First-principles data

compound & space group & case & method & remark & result \\
\hline
Heusler GaMnCo2 & - & Ni_{Ga}, 25% Ni & DFT-LDA & - & density of states within about 0.4 eV of the Fermi level 1.029 states/eV per atom; spin polarisation near the Fermi level 22.10 %; net spin moment of the cell 17.49 μB; largest spin moment on one atom 2.524 μB \\
HfNbO4 & P-421m & N substituting for O (next to 2 Hf and 1 Nb), 1 in 16 & HSE06 hybrid DFT & doubtful: the cell isn't fully relaxed & substitution energy 2.3 eV \\
Nb2WSi6 & C222 & - & HSE06 hybrid DFT & - & bulk modulus 208 GPa \\
SnNiPd(100) surface & P21/m, No. 11 & 7.7 Å film & SG4 & doubtful: it includes the strain energy of another functional's geometry & surface energy 1.5 J/m² \\
CuPAs2 & I-42d & - & DFT (PBEsol) & doubtful: it relaxed to a cell whose proportions differ from the given one's by over 8% & volume 20 Å³ per atom \\
Ni6Pt5Co(001) surface & Immm, No. 71 & 16.8 Å film & DFT (PBEsol) & - & net magnetic moment 0.6 μB per atom \\
NbTaCN & P3m1, No. 156 & neutral V_{C} (site 3 of 3), 48-atom cell, from the pure elements & HSE06 hybrid DFT & doubtful: it includes the strain energy of another functional's geometry & formation energy 1.2 eV \\
ZnN2H4Te & P21, No. 4 & neutral V_{H} (site 3 of 4), 32-atom cell & Hartree-Fock & doubtful: differences from other cells or methods may come from unequal k-meshes, smearings or other settings & largest spin moment on one atom 0.326 μB \\